Calculated properties

Within r2SCAN+rVV10, zirconium-doped wurtzite Zn0.67Mg0.33O (4.17% of the cation sites) with 4.17% compensating cation vacancies (cell and ions relaxed to zero stress, single Zn28Mg16Zr2O48 SQS cell) (remark: this method missed its lab check) is found to have a basal-plane high-frequency permittivity ε∞,11, 3 ∥ c of 3.60 and a high-frequency relative permittivity ε∞ along c of 3.69.
Within LDA, wurtzite Al0.67Sc0.33N with Zn on 4.17% of the cation sites and O on 4.17% of the anion sites (stress-free, one quasi-random Al30Sc16Zn2N46O2 cell) (remark: the same calculation in r2SCAN+rVV10 missed its lab check) is found to have a basal-plane high-frequency permittivity ε∞,11, 3 ∥ c of 5.37 and a high-frequency relative permittivity ε∞ along c of 5.72.
Within r²SCAN, B-doped wurtzite Al0.67Sc0.33N with B on 16.7% of cation sites ((0001) film, biaxial strain ε = -1%, one quasi-random cation arrangement in an Al24Sc16B8N48 cell) (remark: the same calculation in r2SCAN+rVV10 missed its lab check) is found to have a basal-plane high-frequency permittivity ε∞,11, 3 ∥ c of 5.27 and a high-frequency relative permittivity ε∞ along c of 5.35.
wurtzite AlN with Sc on 16.7% of the cation sites, with the dopants confined to every second basal plane (stress-free, Al40Sc8N48 cell) was studied in r²SCAN (remark: the same calculation in r2SCAN+rVV10 missed its lab check), where its basal-plane high-frequency permittivity ε∞,11, 3 ∥ c equals 4.60 and its high-frequency relative permittivity ε∞ along c equals 4.75.
Within r²SCAN, wurtzite AlN with Mg on 8.33% of the cation sites and Ta on 4.17% of the cation sites (stress-free, one quasi-random Al42Mg4Ta2N48 cell) (remark: the same calculation in r2SCAN+rVV10 missed its lab check) is found to have a basal-plane high-frequency permittivity ε∞,11, 3 ∥ c of 4.36 and a high-frequency relative permittivity ε∞ along c of 4.58.
wurtzite Zn0.67Mg0.33O with Y on 8.33% of the cation sites and compensating vacancies on 4.17% of the cation sites (stress-free, one quasi-random Zn26Mg16Y4O48 cell) was studied in r²SCAN (remark: the same calculation in r2SCAN+rVV10 missed its lab check), where its basal-plane high-frequency permittivity ε∞,11, 3 ∥ c equals 3.58 and its high-frequency relative permittivity ε∞ along c equals 3.66.
Within HSE06, wz-Al0.75Sc0.25N:Mg,Zr with 2.08% Mg and 2.08% Zr as percentages of all cation sites (cell and ions relaxed to zero stress, single Al34Sc12ZrMgN48 SQS cell) (remark: the same calculation in r2SCAN+rVV10 missed its lab check) is found to have a basal-plane high-frequency permittivity ε∞,11, 3 ∥ c of 4.66 and a high-frequency relative permittivity ε∞ along c of 4.86.
wurtzite GaN doped with Mg on 6.25% of cation sites and charge-compensated by vacancies on 2.08% of the N sites (cell and ions relaxed to zero stress, single Ga45Mg3N47 SQS cell) was studied in PBEsol (remark: the same calculation in r2SCAN+rVV10 missed its lab check), where its basal-plane high-frequency permittivity ε∞,11, 3 ∥ c equals 6.09 and its high-frequency relative permittivity ε∞ along c equals 6.37.
wurtzite Al0.75Sc0.25N doped with Ca on 18.8% of cation sites and charge-compensated by vacancies on 6.25% of the N sites (cell and ions relaxed to zero stress, single Al27Sc12Ca9N45 SQS cell) was studied in HSE06 (remark: the same calculation in r2SCAN+rVV10 missed its lab check), where its basal-plane high-frequency permittivity ε∞,11, 3 ∥ c equals 4.82 and its high-frequency relative permittivity ε∞ along c equals 5.22.
Within HSE06, zirconium-doped wurtzite GaN (6.25% of the cation sites) with 2.08% compensating cation vacancies (cell and ions relaxed to zero stress, single Ga44Zr3N48 SQS cell) (remark: the same calculation in r2SCAN+rVV10 missed its lab check) is found to have a basal-plane high-frequency permittivity ε∞,11, 3 ∥ c of 5.23 and a high-frequency relative permittivity ε∞ along c of 5.36.
wurtzite AlN with 16.7% B on the cation sublattice, the B atoms filling neighboring basal planes in turn (variable-cell relaxation to zero stress, Al40B8N48 supercell) was studied in r2SCAN+rVV10 (remark: this method missed its lab check), where its basal-plane high-frequency permittivity ε∞,11, 3 ∥ c equals 4.31 and its high-frequency relative permittivity ε∞ along c equals 4.43.
Lu-doped wurtzite AlN with Lu on 16.7% of cation sites ((0001) film, biaxial strain ε = +3%, one quasi-random cation arrangement in an Al40Lu8N48 cell) was studied in r²SCAN (remark: the same calculation in r2SCAN+rVV10 missed its lab check), where its basal-plane high-frequency permittivity ε∞,11, 3 ∥ c equals 4.67 and its high-frequency relative permittivity ε∞ along c equals 4.84.